* Ba-La-Rh compound BaLaRh (R$\bar{3}$m): r2SCAN+rVV10 out-of-plane distance between a layer's outermost nuclei 3.17 Å, layer strain upon isolation from the bulk 0.6 %, interlayer d-spacing of the bulk 7.04 Å, minimum interlayer atom–atom distance 4.27 Å
* La-Co-Ir compound La$_6$Co$_2$Ir (P$\bar{3}$1m): r2SCAN+rVV10 out-of-plane distance between a layer's outermost nuclei 2.85 Å, layer strain upon isolation from the bulk 1.0 %, interlayer d-spacing of the bulk 6.56 Å, minimum interlayer atom–atom distance 4.24 Å
* LaBiOSe$_2$ (P4/nmm): r2SCAN+rVV10 out-of-plane distance between a layer's outermost nuclei 11.71 Å, layer strain upon isolation from the bulk -0.4 %, interlayer d-spacing of the bulk 14.64 Å, minimum interlayer atom–atom distance 3.44 Å
* UHSeBr (R3m): r2SCAN+rVV10 out-of-plane distance between a layer's outermost nuclei 3.75 Å, layer strain upon isolation from the bulk 0.0 %, interlayer d-spacing of the bulk 6.87 Å, minimum interlayer atom–atom distance 3.84 Å
* CrSbSe$_4$ (C2/m): r2SCAN+rVV10 out-of-plane distance between a layer's outermost nuclei 3.10 Å, interlayer d-spacing of the bulk 5.97 Å, minimum interlayer atom–atom distance 3.61 Å
* ordered HfSe$_{0.5}$S$_{1.5}$ (P$\bar{3}$m1): r2SCAN+rVV10 out-of-plane distance between a layer's outermost nuclei 3.24 Å, layer strain upon isolation from the bulk 0.0 %, interlayer d-spacing of the bulk 5.99 Å, minimum interlayer atom–atom distance 3.63 Å
* LaI$_2$Br (Cmcm): r2SCAN+rVV10 out-of-plane distance between a layer's outermost nuclei 4.19 Å, interlayer d-spacing of the bulk 6.85 Å, minimum interlayer atom–atom distance 4.01 Å
* tantalum platinum telluride (Ta$_2$PtTe$_6$) (C2/m): r2SCAN+rVV10 out-of-plane distance between a layer's outermost nuclei 4.21 Å, interlayer d-spacing of the bulk 6.76 Å, minimum interlayer atom–atom distance 3.79 Å
* NiPS3 (C2/m): r2SCAN+rVV10 out-of-plane distance between a layer's outermost nuclei 3.07 Å, layer strain upon isolation from the bulk 0.0 %, interlayer d-spacing of the bulk 6.34 Å, minimum interlayer atom–atom distance 3.73 Å
* Bi$_2$TeS$_2$ (R$\bar{3}$m): r2SCAN+rVV10 out-of-plane distance between a layer's outermost nuclei 7.05 Å, layer strain upon isolation from the bulk -0.5 %, interlayer d-spacing of the bulk 9.67 Å, minimum interlayer atom–atom distance 3.59 Å
* VS3 (P21/m): r2SCAN+rVV10 out-of-plane distance between a layer's outermost nuclei 5.64 Å, interlayer d-spacing of the bulk 8.77 Å, minimum interlayer atom–atom distance 3.68 Å
* NaOH·H2O (Pbca): r2SCAN+rVV10 out-of-plane distance between a layer's outermost nuclei 4.94 Å, interlayer d-spacing of the bulk 5.62 Å, minimum interlayer atom–atom distance 2.02 Å
* indium aluminum selenide (InAlSe$_3$) (Cmc2$_1$): r2SCAN+rVV10 out-of-plane distance between a layer's outermost nuclei 7.56 Å, interlayer d-spacing of the bulk 10.16 Å, minimum interlayer atom–atom distance 3.91 Å
* Ta2PdTe6 (C2/m): r2SCAN+rVV10 out-of-plane distance between a layer's outermost nuclei 4.16 Å, interlayer d-spacing of the bulk 6.75 Å, minimum interlayer atom–atom distance 3.79 Å
* manganese chromium selenide (MnCrSe$_4$) (P2/m): r2SCAN+rVV10 out-of-plane distance between a layer's outermost nuclei 2.96 Å, interlayer d-spacing of the bulk 5.65 Å, minimum interlayer atom–atom distance 3.47 Å
* calcium indium iodide (CaInI$_4$) (C2/m): r2SCAN+rVV10 out-of-plane distance between a layer's outermost nuclei 3.60 Å, interlayer d-spacing of the bulk 6.95 Å, minimum interlayer atom–atom distance 4.16 Å